monoclinic AgCuIn2Te2Se2 (C2), (11-1) surface
functional: r2SCAN+rVV10
remark: perhaps lowered by a distortion
surface formation energy: 0.4 J m-2

rhombohedral cobalt scandium chloride CoSc7Cl12 (R-3)
functional: r2SCAN+rVV10
B0: 31 GPa